Simulation summary

GeMoO5 (space group P21/c, no. 14)
functional: r2SCAN+rVV10
cell volume per atom: 10.7 Å3/atom

Mn2AlC (space group P63/mmc, no. 194), double counting: fixed, bands: pbesol, kelvin: 600
functional: PBEsol+DMFT at 600 K with a fixed double counting, paramagnetic
DMFT bandgap Eg in the PM phase: 0.0 eV
correlation-induced mass enhancement calculated with DMFT: 3.83
DMFT electronic specific heat coefficient per formula unit: 101.2 mJ/(mol K²)
largest screened local moment along one axis from paramagnetic DMFT: 1.53 μB
maximum root-mean-square z component of the instantaneous local moment in DMFT: 2.39 μB